DFT results

[LDA on r2SCAN+rVV10 geometries] freestanding (111)-oriented HfO2 thin film 2 cation layers thick, cut from the ferroelectric orthorhombic Pca2_1 phase, polar c axis, in-plane lattice parameters relaxed, as-cut surface areas, clean surfaces, faces labeled by the as-cut polarization (remark: not checked against measurements; the film left that phase as it relaxed, and what it became depends on the search): excess energy per surface area (mean of both faces, relative to the crystal) = 1.033 J/m², energy relative to the bulk monoclinic (P21/c) phase = 772.7 meV per cation, vacuum level at the polarization's positive face minus that at its negative face = 0.00 eV
[LDA on r2SCAN+rVV10 geometries] slab model of the tetragonal Hf0.5Zr0.5O2 (001) surface (P42/nmc, free-standing, 6 cation layers), indexed on a 3.6 × 3.6 × 5.2 Å cell, Hf and Zr in alternate planes, in-plane lattice relaxed, with areas as cut, bare (remark: not checked against measurements; the film left that phase as it relaxed, and what it became depends on the search): excess energy per surface area (mean of both faces, relative to the crystal) = 1.190 J/m², energy relative to the bulk monoclinic (P21/c) phase = 402.0 meV per cation, magnitude of the difference between its faces' vacuum levels = 0.00 eV
[LDA on r2SCAN+rVV10 geometries] isolated slab with 3 metal-atom layers built from bulk non-polar Pbcn ZrO2 in the (111) orientation, Miller indices referred to a 5.0 × 5.6 × 5.2 Å cell, clean surface (remark: not checked against measurements; the Pbcn crystal isn't quite a minimum; the film left that phase as it relaxed, and what it became depends on the search): excess energy per surface area (mean of both faces, relative to the crystal) = 1.192 J/m², energy relative to the bulk monoclinic (P21/c) phase = 795.8 meV per cation, magnitude of the difference between its faces' vacuum levels = 0.00 eV